Simulation summary

Q: What does r2SCAN+rVV10 give for K2CaThSe4 (potassium calcium thorium selenide) (space group P2/m) (evaluated at temperature T = 300 K)?
A: The median free path (heat carriers) is 19 nm, the median speed (heat carriers) is 1.7 km/s and the median lifetime (heat carriers) is 12 ps.

Q: What does r2SCAN+rVV10 give for GeSbS (space group Pnna) (at 300 K)?
A: The median free path (heat carriers) is 68 nm, the median speed (heat carriers) is 1.5 km/s and the median lifetime (heat carriers) is 46 ps.

Task: estimate the r2SCAN+rVV10 result for CsPaOS2 (space group P21/m) (at 300 K).
Answer: median free path (heat carriers) 9.5 nm, median speed (heat carriers) 1.5 km/s and median lifetime (heat carriers) 6.3 ps

Task: estimate the r²SCAN result for YWB4 (yttrium tungsten boride) (space group Pbam) (evaluated at temperature T = 600 K).
Answer: median free path (heat carriers) 82 nm, median speed (heat carriers) 4.3 km/s and median lifetime (heat carriers) 19 ps

Q: What does r²SCAN give for Ba2Ca(BO3)2 (space group C2/m) (at 300 K)?
A: The median free path (heat carriers) is 18 nm, the median speed (heat carriers) is 2.5 km/s and the median lifetime (heat carriers) is 6.4 ps.

Task: estimate the r2SCAN+U result for Ni2MnSnO6 (nickel manganese tin oxide) (space group R3) (evaluated at temperature T = 300 K).
Answer: median free path (heat carriers) 120 nm, median speed (heat carriers) 3.7 km/s and median lifetime (heat carriers) 24 ps

Task: estimate the r²SCAN result for Ge2MgO6Zn (space group C2/c) (evaluated at temperature T = 300 K).
Answer: median free path (heat carriers) 43 nm, median speed (heat carriers) 3.4 km/s and median lifetime (heat carriers) 9.9 ps

Q: What does r²SCAN give for NbO2 (niobium dioxide) (space group P-1) (evaluated at temperature T = 600 K)?
A: The median free path (heat carriers) is 13 nm, the median speed (heat carriers) is 3.3 km/s and the median lifetime (heat carriers) is 3.4 ps.

Q: What does r²SCAN give for orthorhombic dicalcium germanide (evaluated at temperature T = 600 K)?
A: The median free path (heat carriers) is 5.3 nm, the median speed (heat carriers) is 2.3 km/s and the median lifetime (heat carriers) is 2.1 ps.

Q: What does r²SCAN give for ZnCo2S4 (space group Fd-3m) (at 600 K)?
A: The median free path (heat carriers) is 76 nm, the median speed (heat carriers) is 3.4 km/s and the median lifetime (heat carriers) is 18 ps.

Task: estimate the r²SCAN result for B6O18RhSr6Y (space group R-3) (evaluated at temperature T = 600 K).
Answer: median free path (heat carriers) 10 nm, median speed (heat carriers) 3.0 km/s and median lifetime (heat carriers) 2.7 ps

Q: What does r²SCAN give for Cu2In2S6Si (space group Cc) (evaluated at temperature T = 300 K)?
A: The median free path (heat carriers) is 52 nm, the median speed (heat carriers) is 2.2 km/s and the median lifetime (heat carriers) is 20 ps.

Task: estimate the r²SCAN result for LiUO2(BO3) (space group P21/c) (at 300 K).
Answer: median free path (heat carriers) 34 nm, median speed (heat carriers) 2.2 km/s and median lifetime (heat carriers) 11 ps

Task: estimate the r2SCAN+rVV10 result for CuSeO3 (copper selenite) (space group P21/c) (evaluated at temperature T = 300 K).
Answer: median free path (heat carriers) 33 nm, median speed (heat carriers) 2.1 km/s and median lifetime (heat carriers) 12 ps

Task: estimate the r2SCAN+rVV10 result for CsAuS3 (space group C2/c) (at 300 K).
Answer: median free path (heat carriers) 6.2 nm, median speed (heat carriers) 1.3 km/s and median lifetime (heat carriers) 4.8 ps

Q: What does r2SCAN+rVV10 give for Ca(ClO2)2 (space group Ccce) (at 600 K)?
A: The median free path (heat carriers) is 7.8 nm, the median speed (heat carriers) is 2.8 km/s and the median lifetime (heat carriers) is 2.3 ps.